DFT results

MnCr2O4 (Pnma) was studied in r2SCAN+U, where its electron m* (∥ b) equals 1.6 mₑ, its electron effective mass along the a axis equals 2.5 mₑ and its electron mass parallel to the c-axis equals 7.3 mₑ.
Within r2SCAN+rVV10, Al$_2$Se$_2$S (Imm2, no. 44) is found to have an electron effective mass along the a axis of 0.24 mₑ, an electron m* (∥ b) of 0.47 mₑ and an electron mass parallel to the c-axis of 0.69 mₑ.
ScMnTlS$_3$ (Cmcm, no. 63) was studied in r2SCAN, where its electron mass parallel to the c-axis equals 1.5 mₑ, its electron effective mass along the a axis equals 1.9 mₑ and its electron m* (∥ b) equals 9.4 mₑ.
Within r2SCAN+rVV10, C$_{14}$N$_4$Cl$_4$F$_6$ (P$\bar{1}$, no. 2) is found to have a m$_e$* (8° from [100]) of 1.9 mₑ and an electron effective mass at 11° from the normal to the ac plane of 12 mₑ.
Ti$_4$La$_4$BaO$_{15}$ (P3c1, no. 158) was studied in r2SCAN, where its electron effective mass in the ab plane equals 2.4 mₑ.
C$_2$H$_5$N$_5$ (P2$_1$/c, no. 14) was studied in r2SCAN+rVV10, where its m$_e$* (4° from [100]) equals 1.3 mₑ, its electron m* (∥ b) equals 2.4 mₑ and its effective mass of electrons at an angle of 4° to the normal of the ab plane equals 2.7 mₑ.
C$_{15}$H$_{16}$N$_2$ (P$\bar{1}$, no. 2) was studied in r2SCAN+rVV10, where its electron effective mass at 21° from the normal to the bc plane equals 1.1 mₑ, its electron effective mass at 17° from the c axis equals 2.9 mₑ and its electron effective mass at 7° from the normal to the ac plane equals 12 mₑ.
SnZnTl2S4 (I-42m) was studied in r2SCAN+rVV10, where its electron effective mass in the ab plane equals 0.55 mₑ and its electron mass parallel to the c-axis equals 0.24 mₑ.
Within r2SCAN, K3SmB2O6 (Pnma) is found to have an electron m* (∥ b) of 0.50 mₑ, an electron mass parallel to the c-axis of 0.60 mₑ and an electron effective mass along the a axis of 0.63 mₑ.
VAg$_3$Cl$_2$F$_6$ (C2/m, no. 12) was studied in r2SCAN, where its electron effective mass at 5° from the c axis equals 14 mₑ, its electron m* (∥ b) equals 16 mₑ and its electron effective mass at 5° from the normal to the bc plane equals 22 mₑ.
C$_6$H$_5$F$_3$N$_2$OS (Pnma, no. 62) was studied in r2SCAN+rVV10, where its electron m* (∥ b) equals 13 mₑ and its electron mass parallel to the c-axis equals 14 mₑ.
SnCuAsSe$_3$ (P2$_1$/m, no. 11) was studied in r2SCAN, where its electron m* (∥ b) equals 0.15 mₑ, its m$_e$* (5° from [100]) equals 0.37 mₑ and its effective mass of electrons at an angle of 5° to the normal of the ab plane equals 1.6 mₑ.
Within r2SCAN+rVV10, C16H12BrN (C2) is found to have an effective mass of electrons at an angle of 28° to the normal of the ab plane of 2.2 mₑ, an electron m* (∥ b) of 4.3 mₑ and an effective mass of electrons in the [10$\bar{1}$] direction of 28 mₑ.
Within r2SCAN, BiSO$_3$F (P2$_1$/m, no. 11) is found to have an effective electron mass along a* of 0.37 mₑ, an electron m* (∥ b) of 2.0 mₑ and an electron mass parallel to the c-axis of 13 mₑ.
Within r2SCAN+rVV10, Ba$_2$SbO$_2$SBr (P2$_1$/m, no. 11) is found to have an electron m* (∥ b) of 0.70 mₑ, an electron effective mass perpendicular to the ab plane of 0.88 mₑ and an electron effective mass along the a axis of 7.9 mₑ.
MgTl$_2$Cs$_2$Br$_6$ (C2/m, no. 12) was studied in r2SCAN+rVV10, where its electron m* (∥ b) equals 0.51 mₑ, its effective electron mass at 16° to the [101] direction equals 0.62 mₑ and its effective electron mass at 2° to the [10$\bar{1}$] direction equals 1.6 mₑ.